* Na2Mo3O10 (space group C2/c, No. 15): r²SCAN shear modulus μ 14 GPa, tensile modulus 38 GPa
* MoAlSi (space group Fdd2): r²SCAN+rVV10 shear modulus μ 116 GPa, tensile modulus 290 GPa